DFT results

r2SCAN run on LuB2C (Pbam) finished: G = 161 GPa, Young's modulus (Y) = 378 GPa, Poisson's ratio = 0.18, mass per unit volume = 8.59 g cm⁻³, B = 186 GPa, A^U = 0.38
r2SCAN run on ZrRhPtCu (Pmmm) finished: density of states at the Fermi level = 0.18 per eV per atom